First-principles data

the aqueous cleavage of the Si-O bond of Si(OSiH3)F2-OSiH3 (a cluster model of SiO2) by HF, 1 further explicit water, etchant at 1 mol/L, associative path
functional: DLPNO-CCSD(T)/CBS//B3LYP-D4 plus ωB97M-V/SMD solvation
remark: this method missed its lab check
free energy of the pre-reaction complex with respect to the isolated reactants at 25 °C: 26.2 kJ/mol
free energy of intermediate 1 (adduct) at 25 °C with respect to the separated reactants: 57.7 kJ/mol
free energy of the hydrogen-transfer transition state TS2 with respect to the isolated reactants at 25 °C: 58.4 kJ/mol
G(INT2, adduct) − G(separated reactants) at 25 °C: 38.6 kJ/mol
G_rel of the 3rd TS (Si-O bond-breaking step, T = 25 °C, zero at isolated reactants): 42.4 kJ/mol
ΔG of the product complex vs. separated reactants (25 °C): 31.7 kJ/mol

aqueous cleavage of the Si-Si bond of SiH3-SiH3 (a cluster model of silicon) by water (helped by HF), with 3 extra water molecules treated explicitly, 1 mol L⁻¹ etchant, direct pathway involving no adduct
functional: ωB97M-V/SMD//B3LYP-D4
remark: this method missed its lab check
free energy of the pre-reaction complex with respect to the isolated reactants at 25 °C: 28.3 kJ/mol
activation free energy with respect to the isolated reactants at 25 °C (Si–Si scission with Si–O formation and 5 H transfers): 137.4 kJ/mol
ΔG of the product complex vs. separated reactants (25 °C): -48.3 kJ/mol

the aqueous cleavage of the Si-N bond of Si(OH)3-NHSiH3 (a cluster model of silicon nitride) by OH⁻, 3 further explicit waters, etchant at 1 mol/L, associative path
functional: LC-ωPBE-D3(BJ)/SMD//B3LYP-D4
remark: this method missed its lab check
free energy of the pre-reaction complex with respect to the isolated reactants at 25 °C: -6.1 kJ/mol
ΔG‡(TS1) vs. separated reactants (Si–O formation, 25 °C): 43.1 kJ/mol
free energy of intermediate 1 (adduct) at 25 °C with respect to the separated reactants: 17.1 kJ/mol
free energy of the hydrogen-transfer transition state TS2 with respect to the isolated reactants at 25 °C: 49.3 kJ/mol
G(INT2, adduct) − G(separated reactants) at 25 °C: 36.0 kJ/mol
G_rel of the 3rd TS (Si-N bond-breaking step, T = 25 °C, zero at isolated reactants): 40.3 kJ/mol

Si-C bond breaking by HF in the water-solvated Si(OSiH₃)(OH)₂-CH₃ cluster model of a low-permittivity organosilicate, 3 additional explicit water molecules, 1 M etchant, associative mechanism
functional: LC-ωPBE-D3(BJ)/SMD//B3LYP-D4
remark: this method missed its lab check
free energy of the pre-reaction complex with respect to the isolated reactants at 25 °C: 18.9 kJ/mol
ΔG‡(TS1) relative to separated reactants (Si–F formation + 4 H transfers, 25 °C): 113.2 kJ/mol
ΔG(INT) vs. separated reactants (adduct, 25 °C): 47.6 kJ/mol
Gibbs energy at 25 °C of the second activated complex (Si–C bond scission and 3 hydrogen transfers) taking the separated reactants as zero: 164.0 kJ/mol
ΔG of the product complex vs. separated reactants (25 °C): -89.4 kJ/mol

the aqueous oxidation of the Si-H bond of SiF3-H by peracetic acid, 3 further explicit waters, etchant at 1 mol/L, multistep oxidation
functional: ωB97M-V/C-PCM//B3LYP-D4
remark: this method missed its lab check
free energy of the pre-reaction complex with respect to the isolated reactants at 25 °C: 30.1 kJ/mol
G_rel of the Si–O bond-forming, H-transfer transition state TS1 (25 °C, zero at separated reactants): 32.3 kJ/mol
ΔG(INT) vs. separated reactants (adduct, 25 °C): 31.8 kJ/mol
ΔG of the product complex vs. separated reactants (25 °C): -427.6 kJ/mol

splitting of Ge(OH)₃-H at the Ge-H bond by F⁻ under aqueous conditions, 3 additional explicit water molecules, 1 M etchant, associative mechanism
functional: ωB97M-V/SMD//B3LYP-D4
remark: this method missed its lab check
free energy of the pre-reaction complex with respect to the isolated reactants at 25 °C: 20.2 kJ/mol
ΔG‡(TS1) vs. separated reactants (Ge–F formation, 25 °C): 31.3 kJ/mol
free energy of intermediate 1 (adduct) at 25 °C with respect to the separated reactants: 27.5 kJ/mol
G_rel(TS2) at 25 °C (Ge–H bond rupture, isolated reactants = 0): 147.3 kJ/mol
G_rel of intermediate 2 after bond scission and attachment of a new group to the center (25 °C, reference: separated reactants): 136.9 kJ/mol
Gibbs free energy of TS3 (2 H transfers) relative to the separated reactants at 25 °C: 149.1 kJ/mol

the aqueous cleavage of the Si-O bond of Si(OSiH3)2F-OSiH3 (a cluster model of SiO2) by HF, 3 further explicit waters, etchant at 1 mol/L, associative path
functional: r2SCAN-D4/SMD//B3LYP-D4
remark: this method missed its lab check
free energy of the pre-reaction complex with respect to the isolated reactants at 25 °C: 28.4 kJ/mol
G_rel of the Si–F bond-forming, H-transfer transition state TS1 (25 °C, zero at separated reactants): 35.8 kJ/mol
ΔG(INT) vs. separated reactants (adduct, 25 °C): 23.2 kJ/mol
free energy of the second transition state (Si–O bond breaking and hydrogen transfer) with respect to the isolated reactants at 25 °C: 46.0 kJ/mol
ΔG of the product complex vs. separated reactants (25 °C): 27.3 kJ/mol

aqueous cleavage of the Hf-O bond of HfF3-OSi(OH)3 (a cluster model of a silicate of Hf) by acid hydrolysis with H3O⁺, extra explicit H2O: 3, etchant: 1 mol/L, reaction type: hydrolysis
functional: ωB97M-V/C-PCM//B3LYP-D4
remark: this method missed its lab check; includes the metal's uptake of water; the metal may hold too few waters; forms with a further bridge, which can be much lower, were left out
free energy of the pre-reaction complex with respect to the isolated reactants at 25 °C: -83.6 kJ/mol
G(TS) − ΣG(isolated reactants) for Hf–O bond cleavage at 25 °C: -52.5 kJ/mol
ΔG of the product complex vs. separated reactants (25 °C): -88.2 kJ/mol

the aqueous oxidation of the Ge-H bond of Ge(SiH3)2(OH)-H (a cluster model of SiGe) by HO2⁻, 3 further explicit waters, etchant at 1 mol/L, multistep oxidation
functional: r2SCAN-D4/SMD//B3LYP-D4
remark: this method missed its lab check
free energy of the pre-reaction complex with respect to the isolated reactants at 25 °C: 17.8 kJ/mol
ΔG(INT) vs. separated reactants (adduct, 25 °C): 15.0 kJ/mol
ΔG(isolated reactants → TS2) at 25 °C (H-O forms while Ge-H and O-O break in TS2): 72.1 kJ/mol
ΔG of the product complex vs. separated reactants (25 °C): -362.3 kJ/mol

acetic acid-induced Si–O scission in Si(OH)₂F-OSi(OH)₃ (a cluster mimicking SiO₂) in aqueous medium, 3 additional explicit water molecules, 1 M etchant, associative mechanism
functional: LC-ωPBE-D3(BJ)/SMD//B3LYP-D4
remark: this method missed its lab check
free energy of the pre-reaction complex with respect to the isolated reactants at 25 °C: 8.0 kJ/mol
ΔG‡(TS1) vs. separated reactants (Si–O formation, 25 °C): 40.0 kJ/mol
free energy of intermediate 1 (adduct) at 25 °C with respect to the separated reactants: 35.0 kJ/mol
free energy of the hydrogen-transfer transition state TS2 with respect to the isolated reactants at 25 °C: 68.6 kJ/mol
G(INT2, adduct) − G(separated reactants) at 25 °C: 68.8 kJ/mol
G_rel of the 3rd TS (Si-O bond-breaking step, T = 25 °C, zero at isolated reactants): 76.9 kJ/mol

cleavage of the Hf–O bond by aqueous HF₂⁻ in the Hf(OH)₃-OHf(OH)₃ cluster model of HfO₂, 1 further explicit water, etchant at 1 mol/L, a path on which the metal first binds the new group
functional: ωB97M-V/SMD//B3LYP-D4
remark: this method missed its lab check; includes the metal's uptake of water; the metal may hold too few waters; with so few waters the separated reactants lie too high, so the etchant seems too reactive; forms with a further bridge, which can be much lower, were left out
free energy of the pre-reaction complex with respect to the isolated reactants at 25 °C: -7.2 kJ/mol
ΔG of the first intermediate (bond unbroken, new non-aqua ligand on the metal) vs. separated reactants at 25 °C: -76.0 kJ/mol
Gibbs energy at 25 °C of the second transition state, where the hafnium–fluorine bond forms, referenced to infinitely separated reactants: -53.3 kJ/mol
ΔG of the second intermediate vs. separated reactants (bond intact, new ligand other than H2O on the metal, 25 °C): -136.9 kJ/mol
ΔG‡ for H transfer via TS3 measured from the separated reactants at 25 °C: -84.3 kJ/mol
G(INT3) − G(separated reactants) at 25 °C with the bond intact and a new non-water group bound to the metal: -145.9 kJ/mol

reaction of OH⁻ with the cyclic SiF₂O(SiH₂O)₂ cluster in water (strained SiO₂ model, breaking the Si–O bond of SiF₂-O), 3 additional explicit water molecules, 1 M etchant, associative mechanism
functional: ωB97M-V/C-PCM//B3LYP-D4
remark: this method missed its lab check
free energy of the pre-reaction complex with respect to the isolated reactants at 25 °C: 26.9 kJ/mol
G_rel of the Si–O bond-forming, H-transfer transition state TS1 (25 °C, zero at separated reactants): 29.1 kJ/mol
ΔG(INT) vs. separated reactants (adduct, 25 °C): -54.8 kJ/mol
G_rel(TS2) at 25 °C (Si–O bond rupture, isolated reactants = 0): -25.1 kJ/mol
ΔG of the product complex vs. separated reactants (25 °C): -73.1 kJ/mol

cleavage of the Ge–S bond by aqueous OH⁻ in the GeH₂(OH)-SGeH₃ cluster model of GeS₂, 3 additional explicit water molecules, 1 M etchant, associative mechanism
functional: r2SCAN-D4/SMD//B3LYP-D4
remark: this method missed its lab check
free energy of the pre-reaction complex with respect to the isolated reactants at 25 °C: -0.2 kJ/mol
G_rel of the Ge–O bond-forming, H-transfer transition state TS1 (25 °C, zero at separated reactants): 31.4 kJ/mol
ΔG(INT) vs. separated reactants (adduct, 25 °C): 9.7 kJ/mol
ΔG of the product complex vs. separated reactants (25 °C): -10.5 kJ/mol

breaking of the germanium-germanium bond in GeH(GeH₃)₂-GeH₃ (a molecular model of germanium) by liquid water, extra explicit H2O: 3, medium: pure water, mechanism: direct with no adduct
functional: PBE0-D3(BJ)/SMD//B3LYP-D4
remark: this method missed its lab check
free energy of the pre-reaction complex with respect to the isolated reactants at 25 °C: 16.7 kJ/mol
Gibbs energy of the first intermediate relative to the separated reactants (with the bond broken and a new group on the center, 25 °C): 163.3 kJ/mol
G_rel of intermediate 2 after bond scission and attachment of a new group to the center (25 °C, reference: separated reactants): 157.0 kJ/mol
ΔG of the product complex vs. separated reactants (25 °C): 52.7 kJ/mol

the aqueous cleavage of the Si-N bond of Si(NH2)3-N(SiH3)2 (a cluster model of silicon nitride) by HF2⁻ with NH4⁺, 3 further explicit waters, etchant at 1 mol/L, its parts already together, associative path
functional: LC-ωPBE-D3(BJ)/SMD//B3LYP-D4
remark: this method missed its lab check
free energy of the pre-reaction complex with respect to the isolated reactants at 25 °C: 9.7 kJ/mol
ΔG‡(TS1) vs. separated reactants (Si–F formation, 25 °C): 28.4 kJ/mol
free energy of intermediate 1 (adduct) at 25 °C with respect to the separated reactants: -28.5 kJ/mol
Gibbs free energy change from the isolated reactants to the second transition state (involving 2 H transfers) at 25 °C: 2.1 kJ/mol
G(INT2, adduct) − G(separated reactants) at 25 °C: -22.2 kJ/mol
free energy of the Si–F bond-forming transition state TS3 relative to the isolated reactants at 25 °C: -6.4 kJ/mol

aqueous cleavage of the Si-O bond of Si(CH2SiH3)(OH)2-OSiH3 (a cluster model of a low-k film or a silane's monolayer) by HF, 3 additional explicit water molecules, 1 M etchant, associative mechanism
functional: LC-ωPBE-D3(BJ)/SMD//B3LYP-D4
remark: this method missed its lab check
free energy of the pre-reaction complex with respect to the isolated reactants at 25 °C: 20.7 kJ/mol
ΔG‡(TS1) relative to separated reactants (Si–F formation + 2 H transfers, 25 °C): 63.3 kJ/mol
free energy of intermediate 1 (adduct) at 25 °C with respect to the separated reactants: 65.1 kJ/mol
G(INT2, adduct) − G(separated reactants) at 25 °C: 47.5 kJ/mol
ΔG of the product complex vs. separated reactants (25 °C): 17.8 kJ/mol